First-principles data

According to r2SCAN+rVV10, the etch step (*O)SiF3 + *Si-F → *O-*Si + SiF4(g) (SiF4 leaving, with a neighbour's F; once the site has reacted with 1 HF) on (0001)-oriented α-quartz (SiO₂) with surface fluorine at an areal density of 9.7 atoms/nm² (A_cell = 1.44 nm²) has a Si-F distance at the transition state (a bond that the reaction forms) of 1.71 Å, a scissile Si–F bond length in the transition structure of 2.00 Å and a scissile Si–O bond length in the transition structure of 1.96 Å.